Calculated properties

Formula; Symmetry; Case; Method; Result
Sc4Co2Cu; R-3m; (0001) surface, 7.0 Å film; DFT (PBEsol); density of states N(E) averaged over approximately EF ± 0.2 eV 0.942 states/eV per atom
AcLa2O4I; P4/mmm, no. 123; -; SevenNet-l3i5 (machine-learned potential); V/N 22 A^3/atom
HgP2; P4_32_12, no. 96; -; HSE06 hybrid DFT; theoretical E_gap 1.8 eV
Na2ScCrO4; P2/m; neutral O vacancy (6-fold site), 32-atom cell; DFT (PBEsol); "M_tot per cell 12 μ_B; max. atomic spin moment ms 2.729 μ_B"